According to RPBE on rescaled r²SCAN geometries, a free-standing 3.05 nm thick (112) film of Al3Hf (I4/mmm) (D022 structure, 13 atomic layers, 300 K, current along [11-1]) (remark: not checked against measurements) has a ballistic Landauer conductance per width of 13.1 G₀/nm, a ballistic conductance normalised to cross-sectional area of 0.327 ×10¹⁵ S/m², a ballistic conductance per area normalized to the bulk value of 0.691 and a bulk-normalized conductivity (CRTA, same τ as bulk) of 0.472.

At the RPBE on rescaled r²SCAN geometries level, a suspended (0001)-oriented film, 2.4 nm in thickness, of hexagonal TaSi2 (tantalum disilicide) (P6_222) (11 atomic layers thick, [11-20] transport direction, T = 300 K) (remark: not checked against measurements) shows a ballistic-limit G/W (chemical potential shift Δμ = -0.2 eV) of 12.9 G₀/nm, a ballistic-limit G/W (chemical potential shift Δμ = -0.1 eV) of 14.1 G₀/nm, a ballistic-limit G/W (chemical potential shift Δμ = +0.1 eV) of 12.8 G₀/nm and a ballistic-limit G/W (chemical potential shift Δμ = +0.2 eV) of 12.2 G₀/nm.